First-principles data

AlN (aluminum nitride), Ru_Al center, charge +2, spin 1/2, about Cs symmetry, nucleus: Al with 4 N at 1.86 to 1.96 Å, 3.18 Å from the atom with the most spin, mean of 2 alike / HSE06 (remark: the isotropic part lacks core polarization) / isotropic ²⁷Al hyperfine coupling a 14.5 MHz / axial ²⁷Al hyperfine coupling b (A∥ = a + 2b) 2.24 MHz
GaN (gallium(III) nitride), Mn_Ga-Al_Ga pair, charge 0, spin 2, about Cs symmetry, nucleus: Al with 4 N at 1.87 to 1.90 Å, part of the defect, 3.2 Å from the atom with the most spin / r²SCAN on HSE06 geometries (remark: the isotropic part lacks core polarization) / isotropic ²⁷Al hyperfine coupling a 3.23 MHz / axial ²⁷Al hyperfine coupling b (A∥ = a + 2b) 0.57 MHz